Simulation summary

## diamond cubic silicon (space group Fd-3m, #227), nearest-neighbor As_Si–Pt_Si pair, charge -1, spin 1, about C3v symmetry, nucleus: Si with 4 Si at 2.36 to 2.37 Å, 3.8 Å from the atom with the most spin, mean of 6 alike
DD-PBE0 on HSE06 geometries results
remark: the ground state is unsure; sensitive to the k-mesh
spin-up minus spin-down electron count in the atom's Voronoi cell: 0.046 electrons